Simulation summary

the reaction C6H6* → cyclo[CCHCHCHCHCH]* + H* on Ru(10-11) / optB88-vdW//rev-vdW-DF2 (remark: not checked against measurements) / ΔE of reaction with adsorbates at infinite separation: -0.01 eV